Calculated properties

Formula & Symmetry & System & Method & Activation energy for Ca vacancy hopping (machine-learned force field) [eV] & ML-potential V_Ca diffusion barrier E$_{mig}$ for transport in all three directions [eV] \\
\hline
rhombohedral Ca$_{2}$Pt$_{3}$O$_{8}$ & R-3m & ion: Ca, by: vacancy & the learned potential PET-MAD (on structures that it relaxed and DFT didn't) & 1.49 & 1.49 \\